Calculated properties

Si–Ge bond cleavage in SiH(OH)<sub>2</sub>-GeH<sub>3</sub> (a cluster model of SiGe) by HF in aqueous solution, 3 further explicit waters, etchant at 1 mol/L, associative path; PBE0-D3(BJ)/SMD//B3LYP-D4 (remark: this method missed its lab check; ωB97M-V's barriers for Ge and SiGe are far above those from measured etch rates); Gibbs energy of activation at 25 °C taken as the largest increase from the reactants or any preceding minimum 56.2 kJ mol⁻¹; log10 of the per-bond transition state theory rate in s⁻¹ at 25 °C in 1 M etchant 2.9
bcc Mo Σ23 asymmetric GB (40.5°, (5 -14 3)/(-5 -13 6)) with an interstitial O atom, site ranked 17 of 86 from the most stable by a learned potential, 0.66 solute atoms per nm²; r²SCAN + Landauer transport (remark: this method missed its lab check on pure metals' clean boundaries); segregation-induced change in GB specific resistance 0.047 fΩ m²; resistance-area product 0.975 fΩ m²; 1 − T̄ for electrons incident from the (5 -14 3) grain (T̄ = mean transmission probability) 54.6 %; 1 − T̄ for electrons incident from the (-5 -13 6) grain (T̄ = mean transmission probability) 53.9 %; ballistic Landauer conductance per unit area 0.5569 ×10¹⁵ S/m²
bare α-Al2O3(0001), recoil ejection of Al from the surface, kick 25° from the outward normal at a random open azimuth to the Al atom, which has 3 Al-O bonds to the surface and is outermost, 1.37 nm² cell at 0 K, one trajectory after a recoil of 18.42 eV; r²SCAN molecular dynamics; pull-back force on Al at 52.48 fs 1.27 eV/Å; pull-back force on Al at 64.92 fs 0.68 eV/Å
Sc(CH3NC(CH3)NCH2)(Me-amd) adsorbed on Sc/Si-terminated ScSi(010) (axes c < a < b), Me-amd: N,N'-dimethylacetamidinate; rev-vdW-DF2; nearest-neighbour Sc_ads–Si_surf distance 2.61 Å; d<sub>min</sub>(Sc_ads-Sc_surf) 3.25 Å; nearest-neighbour C_ads–Sc_surf distance 2.34 Å; nearest-neighbour N_ads–Sc_surf distance 2.15 Å; largest Sc-N bond length inside the adsorbate 2.28 Å; largest C-N bond length inside the adsorbate 1.47 Å
gaseous BCl2(OEt), name: dichloro(ethoxy)borane; binary-encounter-Bethe (BEB) theory on Hartree-Fock orbitals with an ωB97M-V threshold (remark: not checked against measurements); electron-impact TICS at 100 eV 13.5 Å²; electron-impact TICS at 200 eV 10.8 Å²; electron-impact TICS at 500 eV 6.41 Å²; electron-impact TICS at 1000 eV 3.89 Å²
amorphous Ta<sub>2</sub>O<sub>5</sub> with 4.7 OH/nm², bis(cyclopentadienyl)ruthenium adsorbed, 1.27 nm² cell, gas at 10 Pa; transition-state theory on ωB97M-V//r²SCAN+rVV10 (remark: not checked against measurements; one patch of a glass that a learned potential made; the slab has a lower form); log10 of the equilibrium fractional coverage by the intact molecule at 250 °C, ignoring reactions -2.2
interstitial hydrogen in amorphous indium gallium oxide (In:Ga = 2:1), 180-atom sample no. 5; r²SCAN (remark: a learned potential made the glass; not checked against measurements; the RPA puts such levels lower in energy); E<sub>CBM</sub> − ε(+1/-1) for the lowest-energy site at each q (hydride only at q = -1) -1.24 eV
a-HfO<sub>2</sub> with 6.7 F/nm², reaction Hf* + 4 F* + 2 H(Me2amd)(g) → Hf vacancy + HfF2(Me2amd)2(g) + 2 HF(g) (Me2amd = N,N'-dimethylacetamidinate) at a top Hf atom (originally bonded to 5 F and 1 O), 1.19 nm² cell; r²SCAN+rVV10 (remark: this method missed its lab check on which materials etch; one patch of a glass that a learned potential made; the surface is metastable, as it has a lower form); overall ΔE per removed atom 4.96 eV